Simulation summary

crystal  space group  system  theory  remark  result
Ir(111), with a quarter layer of O in fcc hollows (2×2)  -  reacted EtCOOH (split into C3H5O (on Ir and O) and OH (on Ir)), coverage 0.98 per nm²  r2SCAN on r2SCAN+rVV10 geometries  other products may be lower  work function Φ of the adsorbate/substrate system 5.06 eV
W  Im-3m  substitutional Ga  LAK + defect scattering theory  spin-orbit coupling would change it  residual resistivity increase per at.% of defects, dilute limit 13.8 μΩ cm per at.%
NiAl(110), Al/Ni-terminated: cyclo[C(CH2CH3)CH2CH2CH2CH2]* → cyclo[C(CH2CH3)CH2CH2CH2CH]* + H*  -  -  harmonic transition-state theory on r2SCAN+rVV10//rev-vdW-DF2  the same calculation in rev-vdW-DF2 missed its lab check on barriers  log10 k_fwd (s⁻¹) at 200 °C 13.0; log10 k_fwd (s⁻¹) at 300 °C 13.1; log10 k_fwd (s⁻¹) at 400 °C 13.1; base-10 logarithm of the per-site reverse rate constant in s⁻¹ at 300 °C and unit coverages 6.5
gas-phase ligand-exchange reaction GaF3 + BCl3 → GaClF2 + BCl2F  -  -  collision theory for hard spheres 5 Å across  not checked against measurements; no saddle was found, and the real rate may be far lower  decadic logarithm of an upper limit on the reaction rate constant in cm³ per molecule per second at 100 °C in the high-pressure limit -9.5; decadic logarithm of an upper limit on the reaction rate constant in cm³ per molecule per second at 200 °C in the high-pressure limit -9.5; decadic logarithm of an upper limit on the reaction rate constant in cm³ per molecule per second at 300 °C in the high-pressure limit -9.5; decadic logarithm of an upper limit on the reaction rate constant in cm³ per molecule per second at 400 °C in the high-pressure limit -9.4
α-cristobalite SiO2(101) surface with 4.9 single silanol groups per nm²  -  band of the O-H stretch of OH bonded to Si (one mode per cell) at the reacting site after the step Mo(CO)6 → Mo(CO)5* + CO, cell area 1.6 nm²  rev-vdW-DF2  such values missed their lab check in r2SCAN+rVV10; the product may have lower forms  band position (harmonic approximation) 3715 1/cm
reaction Ti(CH3CH(CH2)CH3)F3* → Ti(CH3C(CH2)CH3)F3* + H* on Al-terminated γ-TiAl(110)  -  -  RPBE//rev-vdW-DF2  this method puts whole depositions too far uphill  reaction energy with each species adsorbed separately 0.32 eV
amorphous-phase ZrO2  -  reaction Zr-O + H2O → Zr-OH + H-O of one molecule with one Zr-O bond, minimum over the sampled bonds of this type  rev-vdW-DF2 on r2SCAN+rVV10 geometries  the same calculation in r2SCAN+rVV10 missed its lab check on reaction energies; a learned potential made the glass; the search is unsure in glasses with a metal; the attacked bond doesn't fully break  E(product) − E(empty glass) − E(free molecule) -1.05 eV
HfZrO4  Cmmm  interstitial W  r2SCAN with HSE06 band edges  a lower state may be missing; the carriers may be the host's own; a charge may not be stable; a further charge may be stable  lowest value of q among the stable charge states -4 e
clean anatase TiO2(101) surface  -  ordered monolayer of the thiol C4H10S (R-SH → RS* + H*, R = butyl, H* on a surface anion), 2.58 molecules/nm², 1 per cell  BEEF-vdW on rev-vdW-DF2 geometries  not checked against measurements; protons moved, so the layer isn't quite the equation's product  SAM formation energy per molecule vs the unfunctionalized surface and gas-phase precursor (negative if exothermic) -0.82 eV
gaseous Ta(O)Me  -  name: methyloxotantalum  PBE0-D3(BJ)//ωB97X-D3(BJ)  not checked against measurements  vertical ionization potential 7.39 eV; adiabatic ionization energy 7.27 eV; EA (vertical) 1.09 eV; electron affinity (adiabatic) 1.17 eV
diamond cubic Si  -  Al–vacancy defect pair (Al_Si–Vac_Si), charge -2, spin 1/2, about C2h symmetry, nucleus: Al with 6 Si at 2.70 to 2.74 Å, part of the defect, 2.73 Å from the atom with the most spin  DD-PBE0 on HSE06 geometries  -  ²⁷Al nuclear quadrupole coupling constant (NQCC) 2.05 MHz; net spin within the atom's Voronoi cell 0.025 electrons
gas-phase reaction Ca(OAc)2 → Ca(OAc) + OAc  -  -  a collision-limit estimate on ωB97M-V//PBE0-D3(BJ)  not checked against measurements  log10 of the upper limit to the high-pressure-limit rate constant (s⁻¹) at 200 °C -42.8; log10 of the upper limit to the high-pressure-limit rate constant (s⁻¹) at 300 °C -31.9; log10 of the upper limit to the high-pressure-limit rate constant (s⁻¹) at 400 °C -24.3
O at the Rh(111)/TiN(111) coincidence interface with N-terminated TiN  -  solute coverage 1 atom per 1.00 nm², 16:13 coincidence cell, 13.9° rotation, TiN strained -0.4% and -0.4%  r2SCAN  this method missed its lab check; an idealized interface, with no sites tried inside the TiN; the host has moments that may be an artifact  solute-induced change in the work of separation per solute atom in the Rice-Wang model, solute on the Rh side after fracture (negative = embrittling) -2.02 eV; segregation-induced change in ideal work of fracture per unit area, solute ending up on the Rh fracture surface -0.32 J m⁻²
the reaction MoCl5* + H* → MoCl4* + HCl* on Si-terminated Mo3Si(110)  -  -  rev-vdW-DF2  this method puts whole depositions too far uphill  reaction energy with each species adsorbed separately 0.44 eV
reaction Ru(EtCp)* + O* → Ru* + cyclo[C(CH2CH3)(O)CHCHCHCH]* on Ru(10-15)  -  -  rev-vdW-DF2  this method puts whole depositions too far uphill  reaction energy with each species adsorbed separately 1.81 eV
wurtzite GaN containing 16.7 at.% lanthanum relative to total cations  -  (0001) film, +1% biaxial strain, one Ga40La8N48 SQS, lowest-barrier unconstrained switching path found, 48 f.u.  r2SCAN+rVV10  -  transition-state volume per cation 26.27 Å³; c/a ratio at the transition state 1.619; computed E_g (at the transition state) 1.53 eV